r2SCAN with HSE06 band edges gives the Ti₅Si₃/AlAs(001) interface (remark: this method failed a lab check: a barrier's change between two contacts on one III–V crystal; this method failed a lab check: a barrier's change between two nitrides or other such compounds on Si or Ge) an n-type barrier height of 0.92 eV and a p-type barrier height of 1.08 eV. r2SCAN with HSE06 band edges predicts that the Bi/AlN(0001̄) interface (remark: this method failed its lab check) has an n-type barrier height of 3.18 eV and a p-type barrier height of 2.43 eV. HSE06 gives C_Ge substitutional impurity at the NiGe(212)∥Ge(001) interface (1.55×10¹⁴ atoms/cm²) (remark: another sort of site lies lower; this method puts another site lower; a lone dopant may differ; an idealized interface; the same calculation in r2SCAN failed its lab check) an n-type SBH of 0.62 eV and a SBH for holes of 0.12 eV. r2SCAN+rVV10 with HSE06 band edges predicts that TiSi(210)/TeO₃(011̄2) (remark: this method failed a lab check: a barrier's change between two metals on one substrate) has an n-type barrier height of -0.32 eV and a p-type barrier height of 3.47 eV.